Computed values

1. MgNaBO₃ (C2/c): G0W0 from r²SCAN, with spin-orbit coupling where it matters, averaged at 300 K, over all directions average effective mass of holes in one-shot GW 1.61 mₑ
2. β-LuBO₃: G0W0 from r²SCAN, with spin-orbit coupling where it matters, averaged at 300 K, over all directions average effective mass of holes in one-shot GW 1.73 mₑ
3. In3AlAs4 (P-43m): G0W0 from r²SCAN, with spin-orbit coupling where it matters, averaged at 300 K, over all directions average effective mass of holes in one-shot GW 0.563 mₑ
4. ordered Ba₀.₈Sr₀.₂HfO₃ (R-3m): G0W0 from r²SCAN, with spin-orbit coupling where it matters, averaged at 300 K, over all directions average effective mass of holes in one-shot GW 1.96 mₑ